Computed values

At the DFT (PBEsol) level, Ag4In5 (space group C2/m) shows an average DOS within approximately ±0.2 eV of the Fermi level of 0.338 states/eV per atom. According to DFT (LDA), PdBa2O3(001) (space group Immm) (13.2 Å film) has an average DOS within approximately ±0.2 eV of the Fermi level of 0.159 states/eV per atom. At the BEEF-vdW level, GaCuIrV(110) (space group F-43m) (18.9 Å film) shows an average DOS within approximately ±0.2 eV of the Fermi level of 0.522 states/eV per atom. According to DFT (LDA), BiAuPtBaSb(010) (space group P2_1/m) (9.6 Å film) has an average DOS within approximately ±0.2 eV of the Fermi level of 0.429 states/eV per atom. According to r2SCAN+SOC, Ti2Te(110) (space group I4/mmm) (12.3 Å film) has an average DOS within approximately ±0.2 eV of the Fermi level of 1.108 states/eV per atom. At the MS-PBEl level, Sc3As2S(010) (space group Immm) (5.3 Å film) shows an average DOS within approximately ±0.2 eV of the Fermi level of 0.357 states/eV per atom. According to r2SCAN+SOC, the (100) surface of ZrIn2Ga (space group I4/mmm) (4.1 Å film) (remark: doubtful) has an average DOS within approximately ±0.2 eV of the Fermi level of 0.824 states/eV per atom. According to DFT (PBEsol), a (001) thin film of Cu3NiPt2 (about 11 Å thick (on the ordered crystal's own axes)) has an average DOS within approximately ±0.2 eV of the Fermi level of 1.069 states/eV per atom. According to DFT (LDA), IrGe2 (space group Fm-3m) has an average DOS within approximately ±0.2 eV of the Fermi level of 0.403 states/eV per atom and a mean Fermi speed of 7.294 10⁵ m/s. According to rev-vdW-DF2, the (010) surface of Rh2AgZn3 (space group Cmmm) (12.7 Å film) has an average DOS within approximately ±0.2 eV of the Fermi level of 0.327 states/eV per atom. At the hybrid DFT (HSE06) level, AuMoV2(101) (space group P4/nmm) (9.0 Å film) shows an average DOS within approximately ±0.2 eV of the Fermi level of 0.676 states/eV per atom. According to vdW-DF-cx, MoW2Ta3(110) (space group P4/mmm) (4.5 Å film) has an average DOS within approximately ±0.2 eV of the Fermi level of 1.311 states/eV per atom. At the DFT (r2SCAN) level, W4Ta5(110) (space group I4/mmm) (20.5 Å film) shows an average DOS within approximately ±0.2 eV of the Fermi level of 0.781 states/eV per atom. According to DFT (PBEsol), the (10-10) surface of Ca4In3 (space group R-3) (8.3 Å film) has an average DOS within approximately ±0.2 eV of the Fermi level of 0.714 states/eV per atom. At the DFT (PBEsol) level, Ga2Ni5Pt2(110) (space group C2/m) (13.5 Å film) shows an average DOS within approximately ±0.2 eV of the Fermi level of 1.286 states/eV per atom. At the HSE12 level, the (001) surface of Ta2NiGe (space group P21/m) (13.1 Å film) shows an average DOS within approximately ±0.2 eV of the Fermi level of 0.404 states/eV per atom. At the r2SCAN+D3(BJ)-ATM level, the (100) surface of SrScAs (space group P4/nmm) (19.1 Å film) shows an average DOS within approximately ±0.2 eV of the Fermi level of 0.715 states/eV per atom. At the DFT (PBEsol) level, a (001) thin film of Ir2O2F3 (about 11 Å thick (on the ordered crystal's own axes)) (remark: doubtful: the cells may be in different spin or electronic states, so their differences needn't come from the stated change) shows an average DOS within approximately ±0.2 eV of the Fermi level of 0.663 states/eV per atom. According to r2SCAN-L, AlAg (space group C2/m) has an average DOS within approximately ±0.2 eV of the Fermi level of 0.267 states/eV per atom. According to vdW-DF2, Ga3NiMg2(010) (space group Cmcm) (12.7 Å film) has an average DOS within approximately ±0.2 eV of the Fermi level of 0.443 states/eV per atom. According to r2SCAN+SOC, Bi4Rh(110) (space group P4/nbm) (13.3 Å film) (remark: doubtful) has an average DOS within approximately ±0.2 eV of the Fermi level of 0.518 states/eV per atom. According to DFT (r2SCAN), ordered CdS0.5Se0.5(100) (space group Pmmn) (5.8 Å film) has an average DOS within approximately ±0.2 eV of the Fermi level of 0.225 states/eV per atom. At the DFT (LDA) level, Ti2Sc2Ge2N(100) (space group I4/mmm) (10.0 Å film) shows an average DOS within approximately ±0.2 eV of the Fermi level of 0.928 states/eV per atom. According to DFT (r2SCAN), Al2Zn4Sc3(001) (space group C2/m) (7.3 Å film) has an average DOS within approximately ±0.2 eV of the Fermi level of 0.597 states/eV per atom. According to BEEF-vdW, a (100) thin film of V4N3 (about 8 Å thick) has an average DOS within approximately ±0.2 eV of the Fermi level of 0.793 states/eV per atom. At the DFT (LDA) level, orthorhombic IrV shows an average DOS within approximately ±0.2 eV of the Fermi level of 0.666 states/eV per atom and a mean Fermi speed of 2.740 10⁵ m/s. At the DFT (r2SCAN) level, a (101) thin film of AgSr2 (about 10 Å thick, with In for the outermost Sr) (remark: doubtful) shows an average DOS within approximately ±0.2 eV of the Fermi level of 0.777 states/eV per atom. According to optPBE-vdW, SnRuLi2O6(100) (space group Pnn2) (9.8 Å film) has an average DOS within approximately ±0.2 eV of the Fermi level of 0.404 states/eV per atom, a near-EF spin polarization of 31.85 % and a maximum atom-resolved spin moment of 1.759 μB. According to DFT (PBEsol), Ga2Pd5Ba (space group Immm) has an average DOS within approximately ±0.2 eV of the Fermi level of 0.310 states/eV per atom, a GH of 42.83 GPa, a Young's modulus (Voigt–Reuss–Hill average) of 113.6 GPa, a ν_VRH of 0.327, a polycrystalline longitudinal sound velocity of 4.220 km/s and a S-wave velocity of the polycrystalline material of 2.141 km/s. According to r2SCAN+D3(BJ)-ATM, TaHfGe(100) (space group I4/mmm) (7.7 Å film) has an average DOS within approximately ±0.2 eV of the Fermi level of 0.870 states/eV per atom. According to MS0, a (0001) thin film of ZnMg4Ca2 (about 15 Å thick (on the ordered crystal's own axes), with Ag for the outermost Mg) (remark: doubtful) has an average DOS within approximately ±0.2 eV of the Fermi level of 0.594 states/eV per atom. According to hybrid DFT (HSE06), the (11-20) surface of TaMo2CN2 (space group P-6m2) (4.3 Å film) has an average DOS within approximately ±0.2 eV of the Fermi level of 0.440 states/eV per atom.